Computed values

Calculations on the gas-phase reaction Ba(acnac)2 → Ba(acnac) + acnac (acnac: 4-methylamino-3-penten-2-onato) with PBE0-D3(BJ) (remark: not checked against measurements) yield a bond dissociation enthalpy at 298 K of 407.7 kJ/mol and a reaction entropy at 298 K and 1 bar of 200 J/(mol K). Calculations on the gas-phase reaction NHI2 → NI2 + H with CCSD(T)//PBE0-D3(BJ) (remark: not checked against measurements) yield a bond dissociation enthalpy at 298 K of 358.6 kJ/mol. Calculations on the gas-phase reaction Nb(NtBu)Br3 → Nb(NtBu)Br2 + Br with PBE0-D3(BJ) (remark: not checked against measurements) yield a bond dissociation enthalpy at 298 K of 379.6 kJ/mol and a reaction entropy at 298 K and 1 bar of 165 J/(mol K). Calculations on the gas-phase reaction SiH3Et → SiH2Et + H with PBE0-D3(BJ) yield a bond dissociation enthalpy at 298 K of 367.3 kJ/mol and a reaction entropy at 298 K and 1 bar of 118 J/(mol K).